DFT results

polar orthorhombic (Pca21) HfO2 with Ce on 6.25% of the cation sites, (001) film at -1% biaxial strain, one quasi-random Hf30Ce2O64 cell, single domain, axis 1 the long one and 3 along the polarization as counted from fluorite by PBEsol (remark: not checked against measurements) → piezoelectric modulus e<sub>33</sub> -1.13 C/m2, piezoelectric modulus e<sub>31</sub> -1.12 C/m2, piezoelectric modulus e<sub>32</sub> -1.38 C/m2, piezoelectric modulus e<sub>15</sub> -0.08 C/m2, piezoelectric modulus e<sub>24</sub> 0.75 C/m2
wurtzite Al<sub>0.75</sub>Sc<sub>0.25</sub>N doped with Zn on 12.5% of cation sites and charge-compensated by vacancies on 4.17% of the N sites, cell and ions relaxed to zero stress, one Al<sub>30</sub>Sc<sub>12</sub>Zn<sub>6</sub>N<sub>46</sub> SQS cell, single ferroelectric domain by PBEsol (remark: not checked against measurements) → piezoelectric modulus e<sub>33</sub> 2.54 C/m2, piezoelectric modulus e<sub>31</sub> -0.58 C/m2, piezoelectric modulus e<sub>15</sub> -0.25 C/m2, e<sub>31</sub>,f -2.18 C/m2
orthorhombic Pca2₁ ZrO<sub>2</sub>, (101) film with ε<sub>xx</sub> = ε<sub>yy</sub> = -1% in the film plane, monodomain, index 1 for the long axis, index 3 for the polarization direction relative to fluorite by r2SCAN (remark: not checked against measurements) → piezoelectric modulus e<sub>33</sub> -1.62 C/m2, piezoelectric modulus e<sub>31</sub> -1.79 C/m2, piezoelectric modulus e<sub>32</sub> -2.08 C/m2, piezoelectric modulus e<sub>15</sub> -0.29 C/m2, piezoelectric modulus e<sub>24</sub> 0.72 C/m2
Li/Zr co-substituted wurtzite GaN with cation-site fractions of 2.08% Li and 4.17% Zr, cell and ions relaxed to zero stress, one Ga<sub>45</sub>Zr<sub>2</sub>LiN<sub>48</sub> SQS cell, single ferroelectric domain by PBEsol (remark: not checked against measurements) → piezoelectric modulus e<sub>33</sub> 0.92 C/m2, piezoelectric modulus e<sub>31</sub> -0.45 C/m2, piezoelectric modulus e<sub>15</sub> -0.29 C/m2, e<sub>31</sub>,f -0.72 C/m2